Crystal	Symmetry	Theory	Formation energy [eV per atom]
Ca3Fe2Ge3O12 garnet	-	r2SCAN+U	-2.44
Sc3Mg3Pd2Pt	P-62m	r2SCAN	-0.72
Ba4IrI2Br	P2/m	r2SCAN+rVV10	-1.37
Sr-Ag-Zn-Ga compound SrAg2ZnGa	Imm2	r2SCAN	-0.25